Crystal & Symmetry & Case & Method & Remark & Result \\
\hline
gold indium sulfide (AuInS$_2$) & P4$_2$/m, No. 84 & - & MACE-MPA-0 (machine-learned potential) & - & compression modulus 9 GPa \\
iridium silver zinc silicide (IrAgZn$_4$Si$_2$) & P$\bar{6}$m2, No. 187 & - & PET-OMAD-S (machine-learned potential) & - & second-order elastic constant C$_{44}$ 18.88 GPa; Voigt-Reuss-Hill Poisson ratio ν$_{VRH}$ 0.396; polycrystalline longitudinal elastic wave velocity v$_l$ 4.350 km/s; transverse sound velocity v$_t$ of the polycrystalline aggregate 1.804 km/s; Debye temperature from elastic wave velocities 245.5 K \\
Sc3NiCu2 & Cmmm & +3% biaxial strain in the (001) plane & r²SCAN+rVV10 & - & volume per atom 16.8 Å^3/atom \\
HfRuNiZn intermetallic & Pmmm, No. 47 & - & optPBE-vdW & - & density of states N(E) averaged over approximately E$_F$ ± 0.2 eV 0.208 states/eV per atom; average Fermi velocity 4.404 10⁵ m/s \\
WC-type molybdenum phosphide & - & (11$\bar{2}$0) biaxial strain, ε$_∥$ = +2%, ε$_⊥$ = 0 & DFT-r2SCAN & - & density of states N(E) averaged over approximately E$_F$ ± 0.2 eV 0.394 states/eV per atom; average Fermi velocity 6.124 10⁵ m/s; Drude ħω_p (rms average over x, y and z) 5.305 eV; ρ × λ (directional average) 11.82 10⁻¹⁶ Ω m²; E$_{strained}$ − E$_{unstrained}$ 20.19 meV atom⁻¹; ⟨σ$_∥$⟩ (tension positive) 10.72 GPa \\
HfV2N & P4/nmm & - & MS1 & - & density of states N(E) averaged over approximately E$_F$ ± 0.2 eV 0.781 states/eV per atom \\
ordered CdS$_{0.5}$Se$_{0.25}$Te$_{0.25}$ & I$\bar{4}$2m, No. 121 & - & MACE-MPA-0 (machine-learned potential) & - & compression modulus 43 GPa \\
bismuth scandium aluminum oxide (Bi$_2$ScAlO$_6$) & R3, No. 146 & - & PET-OMAD-S (machine-learned potential) & - & volume per atom 12.2 Å^3/atom \\
CaFeOS & P21 & +2.4% biaxial strain in the (100) plane & PBEsol+U & - & largest atomic spin magnetic moment 3.691 μB \\
barium nickel tin germanide (BaNiSn$_2$Ge) & I4mm, No. 107 & - & r²SCAN+rVV10 & - & density of states N(E) averaged over approximately E$_F$ ± 0.2 eV 0.333 states/eV per atom \\
SnZnCu$_2$Se$_3$S & Cm, No. 8 & - & DFT-PBEsol & - & formation energy per atom -0.39 eV atom⁻¹ \\
RbIF6 & R-3m & - & DFT-r2SCAN & doubtful & m$_e$* 4.18 m0 \\